GGA-PBEsol gives Ba substituting for Y in YSc2N3 (C2/m) (1 in 5) (remark: doubtful) a substitution energy of 6.4 eV.